First-principles data

r2SCAN predicts that La4Ir8Si3Ge5 (C2) has an average distance d$_{avg}$ from Ge to the 4 nearest atoms of 2.512 Å and an average distance d$_{avg}$ from Si to the 4 nearest atoms of 2.446 Å.
r2SCAN gives ordered In$_2$Si$_{0.75}$Ge$_{0.25}$O (C2) an average distance d$_{avg}$ from Ge to the 4 nearest atoms of 2.591 Å and an average distance d$_{avg}$ from Si to the 4 nearest atoms of 2.564 Å.
r2SCAN gives Ni$_2$AlSi$_2$Ge (P2$_1$) an average distance d$_{avg}$ from Ge to the 4 nearest atoms of 2.458 Å and an average distance d$_{avg}$ from Si to the 4 nearest atoms of 2.393 Å.
r2SCAN gives Zn4SiGe3As8 (C2) an average distance d$_{avg}$ from Ge to the 4 nearest atoms of 2.470 Å and an average distance d$_{avg}$ from Si to the 4 nearest atoms of 2.419 Å.
r2SCAN gives Si$_5$Ge$_2$CSn$_2$ (Cm) an average distance d$_{avg}$ from Ge to the 4 nearest atoms of 2.491 Å and an average distance d$_{avg}$ from C to the 4 nearest atoms of 2.117 Å.
PBEsol gives Hf2SiGeO8 (I-4m2) (remark: doubtful) an average distance d$_{avg}$ from Ge to the 4 nearest atoms of 1.739 Å.
r2SCAN gives ordered SnGe$_{0.5}$Si$_{1.5}$N$_4$ (Cc) an average distance d$_{avg}$ from Ge to the 4 nearest atoms of 1.823 Å and an average distance d$_{avg}$ from Sn to the 4 nearest atoms of 2.030 Å.
r2SCAN+D3(BJ) predicts that ordered CuSi$_{0.5}$Ge$_{0.5}$O$_3$ (Pmm2) has an average distance d$_{avg}$ from Ge to the 4 nearest atoms of 1.766 Å.